Computed values

With ωB97M-V/SMD//B3LYP-D4, we obtain for the aqueous oxidation of the Si-H bond of Si(OSiH3)3-H (a cluster model of silicon's native oxide) by H2O2 with HF (3 further explicit waters, etchant at 1 mol/L, its parts already together, multistep oxidation) (remark: this method missed its lab check) a relative Gibbs energy of the pre-reactive complex (25 °C, separated reactants as zero) of 36.9 kJ mol⁻¹, a ΔG of the adduct intermediate with respect to the separate reactants at 25 °C of 82.9 kJ mol⁻¹, a G(TS2) − G(separated reactants) for H–O bond making, Si–H and O–O bond breaking and H transfer at 25 °C of 129.5 kJ mol⁻¹ and a relative free energy of the product complex (PC) at 25 °C, with the sum of the isolated reactants set to zero of -423.9 kJ mol⁻¹. With r²SCAN-D4/SMD//B3LYP-D4, we obtain for water attack on cluster-modeled SiO2 (Si(OH)3-OSi(OH)F2) with Si-O bond rupture in aqueous solution (3 further explicit waters, in pure water, associative path) (remark: this method missed its lab check) a relative Gibbs energy of the pre-reactive complex (25 °C, separated reactants as zero) of -9.1 kJ mol⁻¹, a ΔG of the adduct intermediate with respect to the separate reactants at 25 °C of 54.5 kJ mol⁻¹ and a relative free energy of the product complex (PC) at 25 °C, with the sum of the isolated reactants set to zero of 3.0 kJ mol⁻¹. With PBE0-D3(BJ)/SMD//B3LYP-D4, we obtain for F⁻-promoted aqueous Si-Si hydrolysis in Si(SiH3)F2-SiH3 (Si cluster model) (3 further explicit waters, etchant at 1 mol/L, associative path) (remark: this method missed its lab check) a relative Gibbs energy of the pre-reactive complex (25 °C, separated reactants as zero) of 29.5 kJ mol⁻¹, a G(TS1) − ΣG(isolated reactants) at 25 °C (Si–O bond formation and 2 H transfers) of 36.9 kJ mol⁻¹, a ΔG(INT1, adduct) at 25 °C relative to separated reactants of 8.0 kJ mol⁻¹, a free energy of the Si–Si cleavage transition state TS2 at 25 °C relative to the reactants at infinite separation of 54.2 kJ mol⁻¹, a G_rel of intermediate 2 after bond scission and attachment of a new group to the center (25 °C, reference: separated reactants) of 41.5 kJ mol⁻¹ and a relative free energy of the product complex (PC) at 25 °C, with the sum of the isolated reactants set to zero of -86.7 kJ mol⁻¹. Calculations on aqueous-phase H2O2 oxidation of the Ge-H bond in the Ge(GeH3)3-H cluster model of Ge (3 further explicit waters, etchant at 1 mol/L, one-step oxidation) with ωB97M-V/C-PCM//B3LYP-D4 (remark: this method missed its lab check) yield a relative Gibbs energy of the pre-reactive complex (25 °C, separated reactants as zero) of 46.3 kJ mol⁻¹ and a relative free energy of the product complex (PC) at 25 °C, with the sum of the isolated reactants set to zero of -324.0 kJ mol⁻¹. With ωB97M-V/SMD//B3LYP-D4, we obtain for Si–Ge bond oxidation by aqueous HO2⁻ in the Si(OSiH3)2(GeH3)-GeH3 cluster model of native-oxide-covered SiGe (3 further explicit waters, etchant at 1 mol/L, multistep oxidation) (remark: this method missed its lab check) a relative Gibbs energy of the pre-reactive complex (25 °C, separated reactants as zero) of 23.8 kJ mol⁻¹, a ΔG of the adduct intermediate with respect to the separate reactants at 25 °C of -6.9 kJ mol⁻¹, a TS2 free energy at 25 °C referenced to infinitely separated reactants (Ge-O bond making, Si-Ge and O-O bond breaking) of 10.1 kJ mol⁻¹ and a relative free energy of the product complex (PC) at 25 °C, with the sum of the isolated reactants set to zero of -474.6 kJ mol⁻¹. Calculations on the aqueous cleavage of the Si-N bond of Si(CH3)(OH)2-NHSiH3 (a cluster model of SiCN) by acid hydrolysis with H3O⁺ (3 further explicit waters, etchant at 1 mol/L, associative path) with ωB97M-V/C-PCM//B3LYP-D4 (remark: this method missed its lab check) yield a relative Gibbs energy of the pre-reactive complex (25 °C, separated reactants as zero) of 14.5 kJ mol⁻¹, a G_rel of the 1st TS (forming Si–O bond, 25 °C, zero at separated reactants) of 34.6 kJ mol⁻¹, a ΔG of the adduct intermediate with respect to the separate reactants at 25 °C of 21.4 kJ mol⁻¹, a ΔG(separated reactants → TS2) for Si–N bond cleavage with transfer of hydrogen at 25 °C of 38.9 kJ mol⁻¹ and a relative free energy of the product complex (PC) at 25 °C, with the sum of the isolated reactants set to zero of -41.0 kJ mol⁻¹. Calculations on the aqueous cleavage of the Si-H bond of SiH(SiH3)2-H (a cluster model of silicon) by HF with HCl (3 further explicit waters, etchant at 1 mol/L, its parts already together, direct path with no adduct) with PBE0-D3(BJ)/SMD//B3LYP-D4 (remark: this method missed its lab check) yield a relative Gibbs energy of the pre-reactive complex (25 °C, separated reactants as zero) of 29.9 kJ mol⁻¹, a Gibbs energy of the activated complex minus that of the isolated reactants at 25 °C (Si–F formation and Si–H rupture with 3-fold hydrogen transfer) of 93.5 kJ mol⁻¹ and a relative free energy of the product complex (PC) at 25 °C, with the sum of the isolated reactants set to zero of -28.1 kJ mol⁻¹. With ωB97M-V/SMD//B3LYP-D4, we obtain for the reaction of the NH2O⁻ anion with Si(OSiH3)3–OH (model compound for SiO2) that cleaves the Si–O linkage in water (3 further explicit waters, etchant at 1 mol/L, associative path) (remark: this method missed its lab check) a relative Gibbs energy of the pre-reactive complex (25 °C, separated reactants as zero) of -24.1 kJ mol⁻¹, a G_rel of the 1st TS (forming Si–O bond, 25 °C, zero at separated reactants) of 25.9 kJ mol⁻¹, a ΔG(INT1, adduct) at 25 °C relative to separated reactants of -9.0 kJ mol⁻¹, a ΔG‡(TS2) with respect to the separated reactants for Si–O bond formation at 25 °C of 37.0 kJ mol⁻¹, a free energy of intermediate 2 (an adduct) with respect to the isolated reactants at 25 °C of 16.1 kJ mol⁻¹ and a free energy of the third transition state (Si-O bond breaking with hydrogen transfer) with respect to the isolated reactants at 25 °C of 28.8 kJ mol⁻¹.